Simulation summary

compound	symmetry	functional	ΔHf [eV atom⁻¹]	experimental value
Ni2SiO4	Imma, #74	r2SCAN+U	-2.05	Ni2SiO4 (olivine, Pnma): formation enthalpy = -1396.5 kJ/mol, or -2.0677 eV/atom (298 K)
Co8V5Ti3Li3Si8	R3m, #160	DFT (r2SCAN)	-0.55	-